DFT results

Compound; System; Theory; Remark; Fermi level depth below the valence band maximum (undoped host, rigid-band approximation, same hole concentration) [eV]; Electronic density of states at EF from the undoped band structure, held rigid with the same number of valence band holes [per eV per cm³]
heavily doped InAs (F-43m) with 1.56% substitution of As by Ge ([Ge] = 2.8×10²⁰ cm⁻³); non-SOC calculation, ordered array of charge-neutral dopants, undoped r2SCAN+rVV10 cell parameters; LAK on r²SCAN geometries; not checked against measurements; 0.111; 3.8e+21
2H-stacked MoSe₂ (P63/mmc) in which niobium substitutes for 2% of the molybdenum atoms (impurity density 3.2×10²⁰ cm⁻³); layered bulk, neutral dopants in a periodic supercell, undoped r2SCAN+rVV10 lattice parameters, without SOC; TASK on r²SCAN+rVV10 geometries; not checked against measurements; 0.190; 2.6e+21